r2SCAN run on amorphous Ga-Zn mixed oxide with a molar Ga-to-Zn ratio of 5:1, O atom (bonded to 3 Ga; 2.16 Å from the defect) at an O vacancy holding one H (charge +1; as H on metal; the missing O was bonded to 3 Ga; nearest metals Ga at 1.8 Å, Ga at 1.8 Å, Ga at 2.0 Å, Zn at 2.9 Å and Ga at 3.0 Å) (remark: not checked against measurements; a learned potential made the glass; without the cell's charged background, about 0.2 eV higher per unit of positive charge; with the core hole its sign may differ) finished: initial-state chemical shift of the O 1s binding energy from its mean in the defect-free film = -0.13 eV, initial-state O 1s core-level binding energy shift relative to the same atom in the defect-free structure = 0.36 eV
r2SCAN run on low-density amorphous InGaZnO4 (5.53 g/cm³), O atom (bonded to 1 In, 1 Ga and 2 Zn; 3.98 Å from the defect) at interstitial H (charge +1; as a hydroxyl; nearest metals Ga at 2.3 Å, Zn at 2.4 Å, Zn at 2.5 Å, Zn at 2.5 Å and Ga at 2.9 Å) (remark: not checked against measurements; a learned potential made the glass; without the cell's charged background, about 0.2 eV higher per unit of positive charge; with the core hole its sign may differ) finished: initial-state chemical shift of the O 1s binding energy from its mean in the defect-free film = -0.04 eV, initial-state O 1s core-level binding energy shift relative to the same atom in the defect-free structure = -0.06 eV
r2SCAN run on amorphous In-Zn oxide (In:Zn = 1:2), O atom (bonded to 3 In and 1 Zn; 2.73 Å from the defect) at an O vacancy holding one H (charge -1; as H on metal; the missing O was bonded to 3 In and 1 Zn; nearest metals In at 2.2 Å, In at 2.2 Å, Zn at 2.3 Å, In at 2.3 Å and In at 3.1 Å) (remark: not checked against measurements; a learned potential made the glass; it may ionize in a larger cell; metals trap two of the electrons, and in HSE06 such forms are almost never as stable as charge +1; without the cell's charged background, about 0.2 eV higher per unit of positive charge; with the core hole its sign may differ) finished: initial-state chemical shift of the O 1s binding energy from its mean in the defect-free film = 0.15 eV, initial-state O 1s core-level binding energy shift relative to the same atom in the defect-free structure = -0.02 eV
r2SCAN run on amorphous In-Ga oxide (In:Ga = 1:1), O atom (bonded to 2 In and 1 Ga; 3.24 Å from the defect) (the lower in shift of 2 such) at an O vacancy (charge +2; the missing O was bonded to 1 In and 2 Ga; nearest metals In at 2.4 Å, Ga at 2.9 Å, In at 3.3 Å, Ga at 3.4 Å and Ga at 3.5 Å) (remark: not checked against measurements; a learned potential made the glass; includes a lasting rearrangement of the glass; without the cell's charged background, about 0.2 eV higher per unit of positive charge; with the core hole its sign may differ) finished: initial-state chemical shift of the O 1s binding energy from its mean in the defect-free film = 0.10 eV, initial-state O 1s core-level binding energy shift relative to the same atom in the defect-free structure = 0.23 eV
r2SCAN run on amorphous Ga-Zn oxide (Ga:Zn = 1:5), O atom (bonded to 4 Zn; 3.39 Å from the defect) at an O vacancy (charge +2; the missing O was bonded to 1 Ga and 3 Zn; nearest metals Zn at 1.8 Å, Zn at 2.1 Å, Zn at 2.3 Å, Ga at 2.5 Å and Zn at 3.2 Å) (remark: not checked against measurements; a learned potential made the glass; without the cell's charged background, about 0.2 eV higher per unit of positive charge; with the core hole its sign may differ) finished: initial-state chemical shift of the O 1s binding energy from its mean in the defect-free film = 0.14 eV, initial-state O 1s core-level binding energy shift relative to the same atom in the defect-free structure = -0.05 eV
r2SCAN run on amorphous In-Ga mixed oxide with a molar In-to-Ga ratio of 3:1, O atom (of a hydroxyl; neighbours In at 2.15 Å (which has 3 O), In at 2.20 Å (6 O); H at 1.028 Å; 1.03 Å from the defect) at interstitial H (charge -1; as a hydroxyl; nearest metals In at 2.6 Å, In at 2.6 Å, In at 2.9 Å, In at 3.2 Å and In at 3.5 Å) (remark: not checked against measurements; a learned potential made the glass; metals trap two of the electrons, and in HSE06 such forms are almost never as stable as charge +1; without the cell's charged background, about 0.2 eV higher per unit of positive charge; with the core hole its sign may differ) finished: initial-state chemical shift of the O 1s binding energy from its mean in the defect-free film = 0.33 eV, initial-state O 1s core-level binding energy shift relative to the same atom in the defect-free structure = 0.05 eV
r2SCAN run on amorphous In-Ga mixed oxide with a molar In-to-Ga ratio of 1:5, O atom (bonded to 1 In and 2 Ga; 3.85 Å from the defect) at an O vacancy holding one H (charge -1; as H on metal; the missing O was bonded to 1 In and 2 Ga; nearest metals Ga at 1.6 Å, In at 1.7 Å, Ga at 2.2 Å, Ga at 3.3 Å and In at 3.4 Å) (remark: not checked against measurements; a learned potential made the glass; metals trap two of the electrons, and in HSE06 such forms are almost never as stable as charge +1; includes a lasting rearrangement of the glass; without the cell's charged background, about 0.2 eV higher per unit of positive charge; with the core hole its sign may differ) finished: initial-state chemical shift of the O 1s binding energy from its mean in the defect-free film = 0.21 eV, initial-state O 1s core-level binding energy shift relative to the same atom in the defect-free structure = 0.08 eV
r2SCAN run on amorphous In-Zn mixed oxide with a molar In-to-Zn ratio of 2:1, O atom (bonded to 3 In and 1 Zn; 3.06 Å from the defect) at interstitial H (charge -1; as H on metal; nearest metals In at 1.9 Å, In at 2.0 Å, In at 2.2 Å, In at 3.0 Å and Zn at 3.3 Å) (remark: not checked against measurements; a learned potential made the glass; usually not the lowest form at this charge; includes a lasting rearrangement of the glass; without the cell's charged background, about 0.2 eV higher per unit of positive charge; with the core hole its sign may differ) finished: initial-state chemical shift of the O 1s binding energy from its mean in the defect-free film = -0.25 eV, initial-state O 1s core-level binding energy shift relative to the same atom in the defect-free structure = 0.09 eV
r2SCAN run on amorphous mixed oxide of indium, gallium and zinc in the atomic proportions 1:2:1, O atom (bonded to 2 In and 2 Ga; 3.06 Å from the defect) at interstitial H (charge +1; as a hydroxyl; nearest metals Ga at 2.5 Å, Ga at 2.5 Å, Zn at 2.9 Å, In at 3.0 Å and In at 4.0 Å) (remark: not checked against measurements; a learned potential made the glass; includes a lasting rearrangement of the glass; without the cell's charged background, about 0.2 eV higher per unit of positive charge; with the core hole its sign may differ) finished: initial-state chemical shift of the O 1s binding energy from its mean in the defect-free film = 0.18 eV, initial-state O 1s core-level binding energy shift relative to the same atom in the defect-free structure = 0.07 eV
r2SCAN run on amorphous In-Ga oxide (In:Ga = 1:2), O atom (bonded to 2 In and 1 Ga; 3.10 Å from the defect) at an O vacancy (charge +2; the missing O was bonded to 3 Ga; nearest metals Ga at 2.1 Å, Ga at 2.4 Å, Ga at 2.5 Å, In at 3.2 Å and Ga at 3.3 Å) (remark: not checked against measurements; a learned potential made the glass; without the cell's charged background, about 0.2 eV higher per unit of positive charge; with the core hole its sign may differ) finished: initial-state chemical shift of the O 1s binding energy from its mean in the defect-free film = -0.28 eV, initial-state O 1s core-level binding energy shift relative to the same atom in the defect-free structure = 0.30 eV
r2SCAN run on amorphous mixed oxide of indium, gallium and zinc in the atomic proportions 2:3:1, O atom (neighbours Ga at 1.81 Å (which has 4 O), Ga at 1.86 Å (4 O), In at 2.12 Å (6 O); 2.06 Å from the defect) at an O vacancy (charge +2; the missing O was bonded to 1 In and 2 Ga; nearest metals Ga at 2.3 Å, Ga at 2.4 Å, In at 2.6 Å, Zn at 2.8 Å and Ga at 3.1 Å) (remark: not checked against measurements; a learned potential made the glass; includes a lasting rearrangement of the glass; without the cell's charged background, about 0.2 eV higher per unit of positive charge; with the core hole its sign may differ) finished: initial-state chemical shift of the O 1s binding energy from its mean in the defect-free film = 0.45 eV, initial-state O 1s core-level binding energy shift relative to the same atom in the defect-free structure = 0.72 eV
r2SCAN run on amorphous Ga2O3, O atom (bonded to 3 Ga; 3.60 Å from the defect) at interstitial H (charge +1; as a hydroxyl; nearest metals Ga at 2.4 Å, Ga at 2.5 Å, Ga at 2.8 Å, Ga at 3.0 Å and Ga at 3.1 Å) (remark: not checked against measurements; a learned potential made the glass; includes a lasting rearrangement of the glass; without the cell's charged background, about 0.2 eV higher per unit of positive charge; with the core hole its sign may differ) finished: initial-state chemical shift of the O 1s binding energy from its mean in the defect-free film = -0.11 eV, initial-state O 1s core-level binding energy shift relative to the same atom in the defect-free structure = 0.17 eV